| Crystal | Space group | Case | Method | Result |
|---|---|---|---|---|
| CdMnSe$_2$ | Cm, #8 | +1.6% biaxial strain in the (001) plane | r2SCAN | hole mass (harmonic mean over directions) 0.442 m_e; largest spin moment on one atom 4.403 μB; energy relative to the unstrained cell 3.787 meV/atom; mean in-plane stress, positive in tension 1.364 GPa |
| H$_8$N$_2$S$_2$Si$_4$ | C2/c, #15 | -3% biaxial strain in the (100) plane | r²SCAN+rVV10 | lattice constant a 15.07 Å; lattice constant b 4.615 Å; lattice constant c 12.33 Å; density 1.671 g/cm³; mean distance to the nearest neighbour 1.561 Å; shortest distance from N to its first shell of neighbours 1.469 Å |
| AlW$_5$ | C2/m, #12 | - | r²SCAN+D3(BJ)+SOC | volume 15.5 Å³ per atom |
| CTe$_2$ | Pnma, #62 | - | r²SCAN+rVV10 | volume 34.0 Å³ per atom |